We ran PET-OMat-S (machine-learned potential) on CoCuAs4 in P-1 and found that its formation energy is -0.05 eV/atom. When TaVNbTe6 in Cm is calculated with revPBE (remark: doubtful: it includes the strain energy of another functional's geometry), the formation energy is -0.36 eV/atom.